Ruddlesden-Popper SrLa₂Al₂O₇ (gap: HSE06, wavelength: 589, thickness: 500) was studied in r2SCAN, where its theoretical Kane energy at the minimum direct band gap equals 0.21 eV. Within r2SCAN+D4, LaBi2O4I (P4/mmm) (gap: HSE06, wavelength: 589, thickness: 500) is found to have a theoretical Kane energy at the minimum direct band gap of 4.38 eV. Within r2SCAN, delafossite CuAlO₂ (R3̄m) (gap: HSE06, wavelength: 589, thickness: 500) is found to have a theoretical Kane energy at the minimum direct band gap of 3.05 eV. Within r2SCAN, LiZnVO₄ (R3) (gap: HSE06, wavelength: 589, thickness: 500) is found to have a theoretical Kane energy at the minimum direct band gap of 0.04 eV. wurtzite BAs (gap: HSE06, wavelength: 589, thickness: 500) was studied in r2SCAN, where its theoretical Kane energy at the minimum direct band gap equals 0.00 eV. Li₂O (Fm3̄m) (gap: G0W0, wavelength: 589, thickness: 500) was studied in r2SCAN, where its theoretical Kane energy at the minimum direct band gap equals 7.04 eV. CsSrH₃ (Pm3̄m) (gap: HSE06, wavelength: 589, thickness: 500) was studied in r2SCAN+rVV10, where its theoretical Kane energy at the minimum direct band gap equals 2.18 eV. Within r2SCAN+rVV10, Ca₃Al₂Si₃O₁₂ (Ia3̄d) (gap: HSE06, wavelength: 589, thickness: 500) is found to have a theoretical Kane energy at the minimum direct band gap of 0.00 eV.